Formula & System & Functional & Remark & Energy vs. the AbBcBbA BcCaCcB stacking [meV per unit cell] & Interlayer spacing d (between the facing atomic planes) [angstrom] & Electrostatic potential offset between vacuum plateaus (top minus bottom) [mV] \\
\hline
bilayer of WSiGeN4 (N-Si-N-W-N-Ge-N from the bottom) on MoSi2N4 with its upper layer shifted 5/6 of the cell's long diagonal from AbBcBbA AbBcBbA stacking & sites lettered from the bottom, anions in capitals, strained to a common lattice, AbBcBbA BcCaCcB is at 1/3 & r2SCAN+rVV10 & not checked against measurements & 40.12 & 3.260 & -584.9 \\
a parallel bilayer of MoSi2N4 with its upper layer shifted 5/12 of the cell's long diagonal from AbBcBbA AbBcBbA stacking & at +4% biaxial strain, sites lettered from the bottom, anions in capitals, AbBcBbA BcCaCcB is at 1/3 & r2SCAN+rVV10 & not checked against measurements & 9.53 & 3.023 & 132.5 \\